First-principles data

We ran HSE06 on r2SCAN geometries on an H atom (neighbours Zn at 1.55 Å (which has 2 O); nearest O at 2.74 and 2.77 Å) at an O vacancy holding one H (charge 0; as H on metal; the missing O was bonded to 1 In, 1 Ga and 1 Zn; nearest metals Zn at 2.1 Å, Ga at 2.2 Å, In at 2.3 Å, Zn at 2.8 Å and In at 3.0 Å) in low-density amorphous InGaZnO4 (5.24 g/cm³) (remark: a learned potential made the glass; this form is never the stable one in HSE06) and found that its s-like net spin within the atom's PAW radius is 0.014 electrons.